DFT results

amorphous SiO2 with 4.1 OH/nm², band of the bend of OH bonded to Si (mixed with the Si-O stretch of OH bonded to Si; the lower in wavenumber of 2 such; one mode per cell) at the reacting site before the step O-H* + O-Hf(C5H5)(NMe2)2* → (O)2Hf(C5H5)(NMe2)* + HNMe2 (earlier: HfCp(NMe2)3 binds at O-H and loses NMe2 as HNMe2), 1.5 nm² supercell by PBEsol (remark: not checked against measurements; one small patch, and a learned potential made the glass) => infrared intensity (per cell, field normal to the surface) 12 km/mol
Si(100)-(2×1), with one NH2 and one H on each dimer, and every NH2 on the same side of the row, band of the bend of SiH bonded to three Si (6 modes per cell) at the reacting site after the step N-H* + HfCl4 → N-HfCl3* + HCl, 1.2 nm² cell by PBEsol (remark: not checked against measurements; the product may have lower forms) => infrared intensity (per cell, field normal to the surface) 2.1 km/mol